Task: estimate the rev-vdW-DF2 result for SrSnF6 (No. 148).
Answer: density 4.96 g/cm³ and energy above competing phases 15 meV/atom

Q: What does DFT (r2SCAN) give for Cs2PbTiO4 (No. 166)?
A: The formation energy is -2.26 eV per atom.